Calculated properties

According to PBEsol, TaVSe5 (I4mm, No. 107) (P = 1 GPa) has an average DOS within approximately ±0.2 eV of the Fermi level of 0.651 states/eV per atom.